Calculated properties

Formula	Symmetry	System	Functional	a-axis lattice constant [Å]	Lattice constant b [Å]	Cell parameter along the c axis [Å]	Mean dopant-site bond length (CN = 12) [Å]	ΔV_atom/V_atom [%]
C49 TiSi2	Cmcm	Mo substituting for Si (12-fold site), 12.5% Mo	r²SCAN	3.705	12.82	3.676	2.746	2.610